{"compound": "sodium cuprate(III) (NaCuO2)", "space_group": "Cmcm", "system": "temperature: 300", "method": "Boltzmann equation in PET-MAD, on a structure that the potential relaxed and DFT didn't", "fractional contribution of the wave-like channel to κph at T = 300 K from the BTE using a machine-learning potential (MLP) [%]": 4.32, "four-phonon scattering fraction for heat-carrying phonons at 300 K (BTE, MLIP) [%]": 15.3, "Λ50 at 300 K (phonon BTE, MLIP) [nm]": 10.3, "lattice thermal conductivity along the a axis at 300 K from the Boltzmann transport equation with a machine learning interatomic potential [W m-1 K-1]": 4.09, "κL along b at 300 K (BTE, MLIP) [W m-1 K-1]": 4.58, "phonon thermal conductivity along the c axis at 300 K from the BTE with an ML potential [W m-1 K-1]": 18.37}
{"compound": "Cs2NaAlBi2", "space_group": "Ibam", "system": "temperature: 300", "method": "Boltzmann equation in PET-MAD, on a structure that the potential relaxed and DFT didn't", "fractional contribution of the wave-like channel to κph at T = 300 K from the BTE using a machine-learning potential (MLP) [%]": 5.80, "four-phonon scattering fraction for heat-carrying phonons at 300 K (BTE, MLIP) [%]": 14.9, "Λ50 at 300 K (phonon BTE, MLIP) [nm]": 14.5, "lattice thermal conductivity along the a axis at 300 K from the Boltzmann transport equation with a machine learning interatomic potential [W m-1 K-1]": 0.78, "κL along b at 300 K (BTE, MLIP) [W m-1 K-1]": 0.42, "phonon thermal conductivity along the c axis at 300 K from the BTE with an ML potential [W m-1 K-1]": 1.50}
{"compound": "Rb2TlSbTe3", "space_group": "P213", "system": "temperature: 300", "method": "Boltzmann equation in PET-MAD, on a structure that the potential relaxed and DFT didn't", "fractional contribution of the wave-like channel to κph at T = 300 K from the BTE using a machine-learning potential (MLP) [%]": 39.12, "four-phonon scattering fraction for heat-carrying phonons at 300 K (BTE, MLIP) [%]": 11.2, "Λ50 at 300 K (phonon BTE, MLIP) [nm]": 8.9, "lattice thermal conductivity along the a axis at 300 K from the Boltzmann transport equation with a machine learning interatomic potential [W m-1 K-1]": 0.28, "κL along b at 300 K (BTE, MLIP) [W m-1 K-1]": 0.28, "phonon thermal conductivity along the c axis at 300 K from the BTE with an ML potential [W m-1 K-1]": 0.28}
{"compound": "La2MgSnO6", "space_group": "P21/c", "system": "temperature: 300", "method": "Boltzmann equation in PET-MAD, on a structure that the potential relaxed and DFT didn't", "fractional contribution of the wave-like channel to κph at T = 300 K from the BTE using a machine-learning potential (MLP) [%]": 9.80, "four-phonon scattering fraction for heat-carrying phonons at 300 K (BTE, MLIP) [%]": 2.7, "Λ50 at 300 K (phonon BTE, MLIP) [nm]": 49.4, "lattice thermal conductivity along the a axis at 300 K from the Boltzmann transport equation with a machine learning interatomic potential [W m-1 K-1]": 4.34, "κL along b at 300 K (BTE, MLIP) [W m-1 K-1]": 4.15, "phonon thermal conductivity along the c axis at 300 K from the BTE with an ML potential [W m-1 K-1]": 3.95}
{"compound": "KTlGa2Te3", "space_group": "Cmcm", "system": "temperature: 300", "method": "Boltzmann equation in PET-MAD, on a structure that the potential relaxed and DFT didn't", "fractional contribution of the wave-like channel to κph at T = 300 K from the BTE using a machine-learning potential (MLP) [%]": 26.77, "four-phonon scattering fraction for heat-carrying phonons at 300 K (BTE, MLIP) [%]": 11.9, "Λ50 at 300 K (phonon BTE, MLIP) [nm]": 11.1, "lattice thermal conductivity along the a axis at 300 K from the Boltzmann transport equation with a machine learning interatomic potential [W m-1 K-1]": 0.47, "κL along b at 300 K (BTE, MLIP) [W m-1 K-1]": 0.53, "phonon thermal conductivity along the c axis at 300 K from the BTE with an ML potential [W m-1 K-1]": 0.52}
{"compound": "sodium aluminum dioxide (NaAlO2)", "space_group": "R-3m", "system": "temperature: 300", "method": "Boltzmann equation in PET-MAD, on a structure that the potential relaxed and DFT didn't", "fractional contribution of the wave-like channel to κph at T = 300 K from the BTE using a machine-learning potential (MLP) [%]": 1.14, "four-phonon scattering fraction for heat-carrying phonons at 300 K (BTE, MLIP) [%]": 6.9, "Λ50 at 300 K (phonon BTE, MLIP) [nm]": 13.2, "lattice thermal conductivity along the a axis at 300 K from the Boltzmann transport equation with a machine learning interatomic potential [W m-1 K-1]": 25.89, "κL along b at 300 K (BTE, MLIP) [W m-1 K-1]": 25.89, "phonon thermal conductivity along the c axis at 300 K from the BTE with an ML potential [W m-1 K-1]": 12.99}
{"compound": "KCa2ScO4", "space_group": "Cmmm", "system": "temperature: 300, grain: 20", "method": "Boltzmann equation in PET-MAD, on a structure that the potential relaxed and DFT didn't", "fractional contribution of the wave-like channel to κph at T = 300 K from the BTE using a machine-learning potential (MLP) [%]": 5.68, "four-phonon scattering fraction for heat-carrying phonons at 300 K (BTE, MLIP) [%]": 6.1, "Λ50 at 300 K (phonon BTE, MLIP) [nm]": 18.7, "lattice thermal conductivity along the a axis at 300 K from the Boltzmann transport equation with a machine learning interatomic potential [W m-1 K-1]": 7.68, "κL along b at 300 K (BTE, MLIP) [W m-1 K-1]": 7.92, "phonon thermal conductivity along the c axis at 300 K from the BTE with an ML potential [W m-1 K-1]": 9.83}
{"compound": "Mg4NiO5", "space_group": "I4/m", "system": "temperature: 300", "method": "Boltzmann equation in PET-OMat, on a structure that the potential relaxed and DFT didn't", "fractional contribution of the wave-like channel to κph at T = 300 K from the BTE using a machine-learning potential (MLP) [%]": 3.62, "four-phonon scattering fraction for heat-carrying phonons at 300 K (BTE, MLIP) [%]": 7.0, "Λ50 at 300 K (phonon BTE, MLIP) [nm]": 75.4, "lattice thermal conductivity along the a axis at 300 K from the Boltzmann transport equation with a machine learning interatomic potential [W m-1 K-1]": 19.95, "κL along b at 300 K (BTE, MLIP) [W m-1 K-1]": 19.95, "phonon thermal conductivity along the c axis at 300 K from the BTE with an ML potential [W m-1 K-1]": 23.08}
{"compound": "BiCu2TaO6", "space_group": "Pbca", "system": "temperature: 300", "method": "Boltzmann equation in PET-OMat, on a structure that the potential relaxed and DFT didn't", "fractional contribution of the wave-like channel to κph at T = 300 K from the BTE using a machine-learning potential (MLP) [%]": 25.94, "four-phonon scattering fraction for heat-carrying phonons at 300 K (BTE, MLIP) [%]": 7.6, "Λ50 at 300 K (phonon BTE, MLIP) [nm]": 26.2, "lattice thermal conductivity along the a axis at 300 K from the Boltzmann transport equation with a machine learning interatomic potential [W m-1 K-1]": 1.33, "κL along b at 300 K (BTE, MLIP) [W m-1 K-1]": 1.20, "phonon thermal conductivity along the c axis at 300 K from the BTE with an ML potential [W m-1 K-1]": 1.67}
{"compound": "ZnPtO3", "space_group": "R-3", "system": "temperature: 300", "method": "Boltzmann equation in PET-MAD, on a structure that the potential relaxed and DFT didn't", "fractional contribution of the wave-like channel to κph at T = 300 K from the BTE using a machine-learning potential (MLP) [%]": 2.90, "four-phonon scattering fraction for heat-carrying phonons at 300 K (BTE, MLIP) [%]": 14.1, "Λ50 at 300 K (phonon BTE, MLIP) [nm]": 48.0, "lattice thermal conductivity along the a axis at 300 K from the Boltzmann transport equation with a machine learning interatomic potential [W m-1 K-1]": 11.89, "κL along b at 300 K (BTE, MLIP) [W m-1 K-1]": 11.89, "phonon thermal conductivity along the c axis at 300 K from the BTE with an ML potential [W m-1 K-1]": 6.11}
{"compound": "Ca2Pt3O8", "space_group": "R-3m", "system": "temperature: 300", "method": "Boltzmann equation in PET-MAD, on a structure that the potential relaxed and DFT didn't", "fractional contribution of the wave-like channel to κph at T = 300 K from the BTE using a machine-learning potential (MLP) [%]": 1.00, "four-phonon scattering fraction for heat-carrying phonons at 300 K (BTE, MLIP) [%]": 3.0, "Λ50 at 300 K (phonon BTE, MLIP) [nm]": 101.6, "lattice thermal conductivity along the a axis at 300 K from the Boltzmann transport equation with a machine learning interatomic potential [W m-1 K-1]": 26.73, "κL along b at 300 K (BTE, MLIP) [W m-1 K-1]": 26.73, "phonon thermal conductivity along the c axis at 300 K from the BTE with an ML potential [W m-1 K-1]": 14.25}
{"compound": "ordered K0.875Na0.125Sn0.25Ge0.75", "space_group": "Pa-3", "system": "temperature: 300", "method": "Boltzmann equation in PET-MAD, on a structure that the potential relaxed and DFT didn't", "fractional contribution of the wave-like channel to κph at T = 300 K from the BTE using a machine-learning potential (MLP) [%]": 65.24, "four-phonon scattering fraction for heat-carrying phonons at 300 K (BTE, MLIP) [%]": 9.6, "Λ50 at 300 K (phonon BTE, MLIP) [nm]": 4.7, "lattice thermal conductivity along the a axis at 300 K from the Boltzmann transport equation with a machine learning interatomic potential [W m-1 K-1]": 0.20, "κL along b at 300 K (BTE, MLIP) [W m-1 K-1]": 0.20, "phonon thermal conductivity along the c axis at 300 K from the BTE with an ML potential [W m-1 K-1]": 0.20}
{"compound": "Be2B2O5", "space_group": "Ima2", "system": "temperature: 300", "method": "Boltzmann equation in PET-MAD, on a structure that the potential relaxed and DFT didn't", "fractional contribution of the wave-like channel to κph at T = 300 K from the BTE using a machine-learning potential (MLP) [%]": 1.89, "four-phonon scattering fraction for heat-carrying phonons at 300 K (BTE, MLIP) [%]": 11.0, "Λ50 at 300 K (phonon BTE, MLIP) [nm]": 47.2, "lattice thermal conductivity along the a axis at 300 K from the Boltzmann transport equation with a machine learning interatomic potential [W m-1 K-1]": 11.81, "κL along b at 300 K (BTE, MLIP) [W m-1 K-1]": 23.49, "phonon thermal conductivity along the c axis at 300 K from the BTE with an ML potential [W m-1 K-1]": 33.87}
{"compound": "MnHfSiO6", "space_group": "P312", "system": "temperature: 300", "method": "Boltzmann equation in PET-OMat, on a structure that the potential relaxed and DFT didn't", "fractional contribution of the wave-like channel to κph at T = 300 K from the BTE using a machine-learning potential (MLP) [%]": 1.80, "four-phonon scattering fraction for heat-carrying phonons at 300 K (BTE, MLIP) [%]": 3.4, "Λ50 at 300 K (phonon BTE, MLIP) [nm]": 62.9, "lattice thermal conductivity along the a axis at 300 K from the Boltzmann transport equation with a machine learning interatomic potential [W m-1 K-1]": 15.25, "κL along b at 300 K (BTE, MLIP) [W m-1 K-1]": 15.25, "phonon thermal conductivity along the c axis at 300 K from the BTE with an ML potential [W m-1 K-1]": 13.77}
{"compound": "magnesium chromite (MgCr2O4)", "space_group": "Fd-3m", "system": "temperature: 300", "method": "Boltzmann equation in PET-OMat, on a structure that the potential relaxed and DFT didn't", "fractional contribution of the wave-like channel to κph at T = 300 K from the BTE using a machine-learning potential (MLP) [%]": 1.31, "four-phonon scattering fraction for heat-carrying phonons at 300 K (BTE, MLIP) [%]": 2.2, "Λ50 at 300 K (phonon BTE, MLIP) [nm]": 173.9, "lattice thermal conductivity along the a axis at 300 K from the Boltzmann transport equation with a machine learning interatomic potential [W m-1 K-1]": 51.56, "κL along b at 300 K (BTE, MLIP) [W m-1 K-1]": 51.56, "phonon thermal conductivity along the c axis at 300 K from the BTE with an ML potential [W m-1 K-1]": 51.56}
{"compound": "ordered Mg0.8Zn0.2S", "space_group": "I-4m2", "system": "temperature: 300, grain: 20", "method": "Boltzmann equation in PET-MAD, on a structure that the potential relaxed and DFT didn't", "fractional contribution of the wave-like channel to κph at T = 300 K from the BTE using a machine-learning potential (MLP) [%]": 0.99, "four-phonon scattering fraction for heat-carrying phonons at 300 K (BTE, MLIP) [%]": 9.0, "Λ50 at 300 K (phonon BTE, MLIP) [nm]": 67.9, "lattice thermal conductivity along the a axis at 300 K from the Boltzmann transport equation with a machine learning interatomic potential [W m-1 K-1]": 21.43, "κL along b at 300 K (BTE, MLIP) [W m-1 K-1]": 21.43, "phonon thermal conductivity along the c axis at 300 K from the BTE with an ML potential [W m-1 K-1]": 12.41}
{"compound": "AlTiSbO6", "space_group": "P42nm", "system": "temperature: 300", "method": "Boltzmann equation in PET-MAD, on a structure that the potential relaxed and DFT didn't", "fractional contribution of the wave-like channel to κph at T = 300 K from the BTE using a machine-learning potential (MLP) [%]": 3.62, "four-phonon scattering fraction for heat-carrying phonons at 300 K (BTE, MLIP) [%]": 4.2, "Λ50 at 300 K (phonon BTE, MLIP) [nm]": 60.0, "lattice thermal conductivity along the a axis at 300 K from the Boltzmann transport equation with a machine learning interatomic potential [W m-1 K-1]": 14.33, "κL along b at 300 K (BTE, MLIP) [W m-1 K-1]": 14.33, "phonon thermal conductivity along the c axis at 300 K from the BTE with an ML potential [W m-1 K-1]": 16.28}
{"compound": "FeRuP8", "space_group": "C2", "system": "temperature: 300", "method": "Boltzmann equation in PET-MAD, on a structure that the potential relaxed and DFT didn't", "fractional contribution of the wave-like channel to κph at T = 300 K from the BTE using a machine-learning potential (MLP) [%]": 0.26, "four-phonon scattering fraction for heat-carrying phonons at 300 K (BTE, MLIP) [%]": 2.4, "Λ50 at 300 K (phonon BTE, MLIP) [nm]": 95.5, "lattice thermal conductivity along the a axis at 300 K from the Boltzmann transport equation with a machine learning interatomic potential [W m-1 K-1]": 36.22, "κL along b at 300 K (BTE, MLIP) [W m-1 K-1]": 29.80, "phonon thermal conductivity along the c axis at 300 K from the BTE with an ML potential [W m-1 K-1]": 26.36}
{"compound": "zinc germanium dinitride (ZnGeN2)", "space_group": "P-4m2", "system": "temperature: 300", "method": "Boltzmann equation in PET-MAD, on a structure that the potential relaxed and DFT didn't", "fractional contribution of the wave-like channel to κph at T = 300 K from the BTE using a machine-learning potential (MLP) [%]": 0.00, "four-phonon scattering fraction for heat-carrying phonons at 300 K (BTE, MLIP) [%]": 3.0, "Λ50 at 300 K (phonon BTE, MLIP) [nm]": 213.5, "lattice thermal conductivity along the a axis at 300 K from the Boltzmann transport equation with a machine learning interatomic potential [W m-1 K-1]": 75.82, "κL along b at 300 K (BTE, MLIP) [W m-1 K-1]": 75.82, "phonon thermal conductivity along the c axis at 300 K from the BTE with an ML potential [W m-1 K-1]": 63.90}
{"compound": "MgMnF6", "space_group": "R-3", "system": "temperature: 300", "method": "Boltzmann equation in PET-OMat, on a structure that the potential relaxed and DFT didn't", "fractional contribution of the wave-like channel to κph at T = 300 K from the BTE using a machine-learning potential (MLP) [%]": 5.80, "four-phonon scattering fraction for heat-carrying phonons at 300 K (BTE, MLIP) [%]": 15.5, "Λ50 at 300 K (phonon BTE, MLIP) [nm]": 21.9, "lattice thermal conductivity along the a axis at 300 K from the Boltzmann transport equation with a machine learning interatomic potential [W m-1 K-1]": 5.33, "κL along b at 300 K (BTE, MLIP) [W m-1 K-1]": 5.33, "phonon thermal conductivity along the c axis at 300 K from the BTE with an ML potential [W m-1 K-1]": 7.20}
{"compound": "ZnO", "space_group": "Ima2", "system": "temperature: 300", "method": "Boltzmann equation in PET-MAD, on a structure that the potential relaxed and DFT didn't", "fractional contribution of the wave-like channel to κph at T = 300 K from the BTE using a machine-learning potential (MLP) [%]": 3.76, "four-phonon scattering fraction for heat-carrying phonons at 300 K (BTE, MLIP) [%]": 9.6, "Λ50 at 300 K (phonon BTE, MLIP) [nm]": 109.1, "lattice thermal conductivity along the a axis at 300 K from the Boltzmann transport equation with a machine learning interatomic potential [W m-1 K-1]": 7.31, "κL along b at 300 K (BTE, MLIP) [W m-1 K-1]": 8.95, "phonon thermal conductivity along the c axis at 300 K from the BTE with an ML potential [W m-1 K-1]": 13.88, "measured": "ZnO (P63mc): thermal conductivity 54 W/(m K) (single crystal, along c, 300 K); ZnO (wurtzite, P63mc): thermal conductivity 60 W/(m K) (in the basal plane)"}
{"compound": "SrThAs2", "space_group": "Fd-3m", "system": "temperature: 300, grain: 50", "method": "Boltzmann equation in PET-MAD, on a structure that the potential relaxed and DFT didn't", "fractional contribution of the wave-like channel to κph at T = 300 K from the BTE using a machine-learning potential (MLP) [%]": 3.11, "four-phonon scattering fraction for heat-carrying phonons at 300 K (BTE, MLIP) [%]": 6.4, "Λ50 at 300 K (phonon BTE, MLIP) [nm]": 36.9, "lattice thermal conductivity along the a axis at 300 K from the Boltzmann transport equation with a machine learning interatomic potential [W m-1 K-1]": 3.59, "κL along b at 300 K (BTE, MLIP) [W m-1 K-1]": 3.59, "phonon thermal conductivity along the c axis at 300 K from the BTE with an ML potential [W m-1 K-1]": 3.59}
{"compound": "ZnGaON", "space_group": "P3m1", "system": "temperature: 300, grain: 20", "method": "Boltzmann equation in PET-MAD, on a structure that the potential relaxed and DFT didn't", "fractional contribution of the wave-like channel to κph at T = 300 K from the BTE using a machine-learning potential (MLP) [%]": 0.09, "four-phonon scattering fraction for heat-carrying phonons at 300 K (BTE, MLIP) [%]": 7.0, "Λ50 at 300 K (phonon BTE, MLIP) [nm]": 392.1, "lattice thermal conductivity along the a axis at 300 K from the Boltzmann transport equation with a machine learning interatomic potential [W m-1 K-1]": 77.99, "κL along b at 300 K (BTE, MLIP) [W m-1 K-1]": 77.99, "phonon thermal conductivity along the c axis at 300 K from the BTE with an ML potential [W m-1 K-1]": 68.23}
{"compound": "Zn2TaN3", "space_group": "Cmc21", "system": "temperature: 300", "method": "Boltzmann equation in PET-MAD, on a structure that the potential relaxed and DFT didn't", "fractional contribution of the wave-like channel to κph at T = 300 K from the BTE using a machine-learning potential (MLP) [%]": 0.68, "four-phonon scattering fraction for heat-carrying phonons at 300 K (BTE, MLIP) [%]": 6.7, "Λ50 at 300 K (phonon BTE, MLIP) [nm]": 138.2, "lattice thermal conductivity along the a axis at 300 K from the Boltzmann transport equation with a machine learning interatomic potential [W m-1 K-1]": 25.06, "κL along b at 300 K (BTE, MLIP) [W m-1 K-1]": 28.03, "phonon thermal conductivity along the c axis at 300 K from the BTE with an ML potential [W m-1 K-1]": 30.18}